Computed values

Within HSE06, Ag3OF (P21/c) is found to have a calculated bandgap energy of 0.93 eV. Cu2ZnTiS4 (I-42m) was studied in HSE06, where its calculated bandgap energy equals 1.65 eV.